Compound; Symmetry; Method; Volume-normalized absorption cross section of a small nanosphere in water (400–700 nm) [μm²/μm³]; Volume-normalized absorption cross section of a small nanosphere in water (700–1350 nm) [μm²/μm³]
Mg-Pd-Ag compound Mg8PdAg2; #12; r²SCAN; 12; 3.5